{"formula": "La₂O₃(0001) (P-3m1) on a VN(100) (Fm-3m) substrate", "xc": "r2SCAN+rVV10", "remark": "this method missed its lab check", "static permittivity of the film along the normal": 25.3}
{"formula": "TeO₂(100) (P4₁2₁2) on a Ni(100) (Fm-3m) substrate", "xc": "r2SCAN+rVV10", "remark": "this method missed its lab check", "static permittivity of the film along the normal": 21.2}
{"formula": "HfZrO₄(001) (P-1) on a W(100) (Im-3m) substrate", "xc": "r2SCAN+rVV10", "remark": "this method missed its lab check", "static permittivity of the film along the normal": 15.4}
{"formula": "YAlO₃(100) (Pnma) on an Au(110) (Fm-3m) substrate", "xc": "r2SCAN+rVV10", "remark": "this method missed its lab check", "static permittivity of the film along the normal": 15.9}
{"formula": "SrHfO₃(001) (Pnma) on a Ni(110) (Fm-3m) substrate", "xc": "r2SCAN+rVV10", "remark": "this method missed its lab check", "static permittivity of the film along the normal": 26.3}
{"formula": "YOF(0001) (R-3m) on a Pd(100) (Fm-3m) substrate", "xc": "r2SCAN+rVV10", "remark": "this method missed its lab check", "static permittivity of the film along the normal": 11.3}
{"formula": "MgO(100) (Fm-3m) on a Pd(100) (Fm-3m) substrate", "xc": "r2SCAN+rVV10", "remark": "this method missed its lab check", "static permittivity of the film along the normal": 9.80}
{"formula": "SrF₂(110) (Fm-3m) on a Pd(110) (Fm-3m) substrate", "xc": "r2SCAN+rVV10", "remark": "this method missed its lab check", "static permittivity of the film along the normal": 6.40}
{"formula": "F-43m BN(110) on Im-3m W(110)", "xc": "r2SCAN+rVV10", "remark": "this method missed its lab check", "static permittivity of the film along the normal": 7.13}
{"formula": "Pm-3m BaZrO3(100) on P42/mnm RuO2(100)", "xc": "r2SCAN+rVV10", "remark": "it rests on a soft mode; this method missed its lab check", "static permittivity of the film along the normal": 49.0}
{"formula": "TiO₂(112) (I4₁/amd) on a 1L-MoS₂ substrate", "xc": "r2SCAN+rVV10", "remark": "it rests on a soft mode; this method missed its lab check", "static permittivity of the film along the normal": 46.4}
{"formula": "a-Si₃N₄ on a Si(111) substrate, slab 3 of 3", "xc": "r2SCAN+rVV10", "remark": "not checked against measurements", "static permittivity of the film along the normal": 7.87}